{"formula": "ScHSe", "sg": "P6_3/mmc", "xc": "PBE", "net magnetic moment [μB/atom]": 0.00}
{"formula": "TiMnFe2Sb2", "sg": "Pmm2", "xc": "PBE", "volume [Å³/atom]": 17.5}
{"formula": "Cs4Al3Cl13", "sg": "R3", "xc": "r²SCAN+rVV10", "volume [Å³/atom]": 35.4}
{"formula": "AgGaTe2", "sg": "I-42d", "xc": "r²SCAN+rVV10", "shear modulus [GPa]": 17, "Young's modulus [GPa]": 47}